First-principles data

We ran r2SCAN+U on TlCuAlF6 (space group C2) and found that its field gradient Vzz (Tl) is -8.71 ×10²¹ V/m², its field gradient's asymmetry (Tl) is 0.17, its field gradient Vzz (Cu) is 29.6 ×10²¹ V/m², its field gradient's asymmetry (Cu) is 0.01, its quadrupole coupling size (Cu) is 158 MHz and its highest NQR line (Cu) is 78.8 MHz.

We ran r2SCAN+rVV10 shifted to the HSE06 gap on Rb$_{3}$SiS$_{3}$ (space group C2/m, #12) and found that its refractive index at long wavelengths is 1.92, its electronic permittivity is 3.69, its refractive index at 589 nm is 1.98, its birefringence at long wavelengths is 0.046, its birefringence at 589 nm is 0.049 and its Abbe number is 20.

We ran r2SCAN+U on the thallium beryllium chromium fluoride TlBe$_{2}$CrF$_{8}$ (space group R-3, #148) and found that its mean spins with what they induce (Cr) is 3 μB.

We ran r2SCAN on SnIn$_{2}$Pt$_{2}$RhY$_{3}$ (space group Amm2, #38) and found that its nearest neighbours (Rh–Sn) is 2.69 Å, its nearest neighbours (Rh–In) is 2.76 Å, its nearest neighbours (Pt–Sn) is 2.88 Å and its nearest neighbours (Y–Pt) is 3.00 Å.

When the cesium sodium antimonide Cs$_{2}$NaSb (space group P6$_{3}$/mmc, #194) is calculated with r2SCAN+rVV10, the electron density of states mass is 0.20 m_e, the effective density of conduction states at 300 K is 2.2e+18 per cm³, the distance to the next conduction band is 1.35 eV, the hole mass is 3.3 m_e, the hole density of states mass is 11 m_e and the effective density of valence states at 300 K is 9.3e+20 per cm³.

When GdNi4P2 (space group P42/mnm) is calculated with r2SCAN, the quadrupole coupling size (Ni) is 6.81 MHz, the highest NQR line (Ni) is 3.42 MHz, the field gradient Vzz (P) is 2.85 ×10²¹ V/m² and the field gradient's asymmetry (P) is 0.82.

When Na3LiF4 (space group Cmmm) is calculated with r2SCAN with spin–orbit coupling, the valence spin splitting is 0.00 meV, the valence spin splitting coefficient α is 0.00 eV Å, the conduction spin splitting is 0.00 meV and the conduction spin splitting coefficient α is 0.00 eV Å.

We ran r2SCAN on YFe4Ge6 (space group I-42m) and found that its plasma frequency is 0.51 eV, its rms Fermi velocity is 1.39 ×10⁵ m/s, its resistivity times mean free path is 283 ×10⁻¹⁶ Ω m², its lowest plasma frequency is 0.43 eV, its highest plasma frequency is 0.54 eV and its resistivity times mean free path along best axis is 250 ×10⁻¹⁶ Ω m².

We ran r2SCAN on Pb2LaSbO6 (space group R-3) and found that its nearest neighbours (Sb–O) is 2.00 Å, its nearest neighbours (La–O) is 2.41 Å and its nearest neighbours (Pb–O) is 2.52 Å.

When PrRu4As12 (space group Im-3) is calculated with r2SCAN, the electrons per atom (filled shells, Pr 5d) is 2.1, the band centre from the Fermi level (filled shells, Pr 5d) is -3.32 eV, the electrons per atom (filled shells, Ru 4d) is 7.4, the band centre from the Fermi level (filled shells, Ru 4d) is -2.09 eV, the electrons per atom (filled shells, As 4s) is 1.6 and the band centre from the Fermi level (filled shells, As 4s) is -10.79 eV.

We ran r2SCAN+rVV10 on Ag4TiSe4 (space group I-42m) and found that its mean Bader charge (Ag) is 0.32 e, its mean Bader charge (Ti) is 1.61 e and its mean Bader charge (Se) is -0.72 e.

When Cu$_{2}$ZnSiSe$_{4}$ (copper zinc silicon selenide) (space group I-4, #82) is calculated with r2SCAN, the band centre from the valence band top (filled shells, Se 4p) is -3.85 eV.

When MgCuSi (space group C2/m) is calculated with r2SCAN, the wavelength (dip in reflectance) is 520 nm and the reflectance (dip in reflectance) is 52 %.

We ran r2SCAN on the rubidium platinum iridium oxide RbPtIrO$_{6}$ (space group P312, #149) and found that its field gradient Vzz (Rb) is -2.35 ×10²¹ V/m², its field gradient's asymmetry (Rb) is 0.00, its quadrupole coupling size (Rb) is 7.59 MHz, its highest NQR line (Rb) is 3.79 MHz, its field gradient Vzz (O) is -8.61 ×10²¹ V/m² and its field gradient's asymmetry (O) is 0.54.

When FeGa$_{4}$ intermetallic (space group Im-3m, #229) is calculated with r2SCAN, the net moment is 0.37 μB/atom.

When LiNiGaF6 (space group P42nm) is calculated with r2SCAN+U, the mean Bader charge (Li) is 0.92 e, the mean Bader charge (Ni) is 1.52 e, the mean Bader charge (Ga) is 2.21 e and the mean Bader charge (F) is -0.77 e.

When Ti$_{2}$Sc$_{2}$Ge$_{2}$N (space group I4/mmm, #139) is calculated with r2SCAN, the volume is 16.4 Å³/atom.

We ran HSE06 on MnRb$_{4}$SbCl$_{12}$ (space group P4/mmm, #123) and found that its theoretical band gap with spin-orbit coupling is 1.01 eV.

We ran r2SCAN on Zr$_{2}$TiAu intermetallic (space group Ama2, #40) and found that its resistivity times mean free path along worst axis is 20.8 ×10⁻¹⁶ Ω m².

We ran HSE06 on the silver copper fluoride Ag$_{2}$CuF$_{4}$ (space group Cmmm, #65) and found that its sizes of the largest moments within atomic spheres (Cu) is 0.82 μB.

When VFe$_{2}$Ni$_{6}$ intermetallic (space group C2/m, #12) is calculated with r2SCAN, the site moments (V) is -1.22 μB and the site moments (Fe) is 2.95 μB.

When V$_{2}$CoIr$_{9}$ intermetallic (space group P4/mmm, #123) is calculated with r2SCAN, the sizes of spin moments (with spin-orbit coupling, Co) is 2.06 μB.

When C14H12N2O2 (space group P21/c) is calculated with r2SCAN+rVV10, the volume is 9.1 Å³/atom.

We ran r2SCAN on TaMnCo4 (space group F-43m) and found that its energy of formation is -0.15 eV/atom.

We ran r2SCAN on Pt4Cu (space group R-3m) and found that its permittivity at 633 nm (ε1) is -20 and its permittivity at 633 nm (ε2) is 21.

We ran r2SCAN on TaPd2Cu (space group Pmmn) and found that its permittivity at 633 nm (ε1) is 10 and its permittivity at 633 nm (ε2) is 26.

When Y$_{2}$Ga$_{6}$Al intermetallic (space group P-3m1, #164) is calculated with r2SCAN, the interband ε2 (0.5 eV) is 95, the interband ε2 (0.75 eV) is 77, the interband ε2 (1 eV) is 51, the interband ε2 (1.25 eV) is 44, the interband ε2 (1.5 eV) is 35 and the interband ε2 (2 eV) is 29.

When the rubidium potassium ruthenium oxide Rb$_{2}$K$_{2}$RuO$_{4}$ (space group C2/m, #12) is calculated with r2SCAN, the volume is 20.0 Å³/atom.

We ran r2SCAN on LaCu2InSi (space group P4/nmm) and found that its bulk modulus is 95 GPa.

When the barium titanium oxide Ba$_{3}$Ti$_{2}$O$_{6}$ (space group I4/mmm, #139) is calculated with r2SCAN+U, the nearest neighbours (Ti–O) is 1.91 Å and the nearest neighbours (Ba–O) is 2.78 Å.

When Eu2BiVO6 (space group Cmc21) is calculated with r2SCAN, the energy of formation is -2.68 eV/atom.

We ran r2SCAN+rVV10 on RbK2TlBr6 (space group R3, #146) and found that its nearest neighbours (Tl–Br) is 2.76 Å, its nearest neighbours (K–Br) is 3.20 Å and its nearest neighbours (Rb–Br) is 3.26 Å.